DFT-HSE06 gives a Ge dangling bond (backed by two Si and one Ge) with B in place of the Ge near the interface of SiO2 on relaxed Si0.5Ge0.5(001) (at a depth of 0.9 Å in the Si0.5Ge0.5 from interface 1) (remark: one site in one model; shallow levels aren't counted) a stable charge state at the VBM of Si0.5Ge0.5 of 0.00 e and a charge state with the lowest formation energy for EF at the CBM of Si0.5Ge0.5 of -1 e.